r²SCAN+rVV10 run on Au5 on S-deficient monolayer MoS2 (freestanding, one S vacancy per 16 top S sites), lowest form found, unreacted with the surface (remark: this method missed its lab check) finished: energy per atom relative to the bulk metal = 1.02 eV, binding energy per atom against free atoms (positive if bound) = 2.80 eV
PBEsol run on cluster of 3 Ir atoms on adsorbate-free Si(100) in the p(2×2) buckled-dimer reconstruction, lowest form found, including any reaction with the surface (remark: the same calculation in r2SCAN+rVV10 missed its lab check; an atom lies within the surface; it reacts with the surface, and a lower structure may well be missing) finished: energy per atom relative to the bulk metal = 0.01 eV, binding energy per atom against free atoms (positive if bound) = 8.36 eV
r²SCAN+rVV10 run on a 6-atom Ni cluster on bare TiN(111), ending in Ti, lowest form found, unreacted with the surface (remark: this method missed its lab check; the slab's magnetism may be an artefact) finished: energy per atom relative to the bulk metal = -0.01 eV, binding energy per atom against free atoms (positive if bound) = 4.86 eV, energy to split into adsorbed clusters of 4 and 2 atoms = 0.92 eV, energy to split into adsorbed clusters of 3 and 3 atoms = 0.72 eV
PBEsol run on 6-atom Ru cluster on α-SiO2(101) (cristobalite) with a surface F density of 4.9 nm⁻², lowest form found, unreacted with the surface (remark: the same calculation in r2SCAN+rVV10 missed its lab check; rests on an intact structure that is metastable against reacting with the surface) finished: energy per atom relative to the bulk metal = 3.23 eV, binding energy per atom against free atoms (positive if bound) = 4.54 eV, energy to split into adsorbed clusters of 4 and 2 atoms = 7.29 eV, energy to split into adsorbed clusters of 3 and 3 atoms = 6.93 eV
r²SCAN+rVV10 run on a 6-atom Co cluster on bare monoclinic HfO2(-111), lowest form found, unreacted with the surface (remark: this method missed its lab check; the reference is hcp Co, though this method puts fcc lower) finished: energy per atom relative to the bulk metal = 1.60 eV
rev-vdW-DF2 run on Cu_4 on Ge(100)-(2×1) fully terminated by H at one H per dimer atom, lowest form found, unreacted with the surface (remark: the same calculation in r2SCAN+rVV10 missed its lab check; may include a change of the surface itself; rests on an intact structure that is metastable against reacting with the surface; the flat form isn't level) finished: energy per atom relative to the bulk metal = 1.26 eV, binding energy per atom against free atoms (positive if bound) = 2.34 eV, energy to split into adsorbed clusters of 2 and 2 atoms = 0.91 eV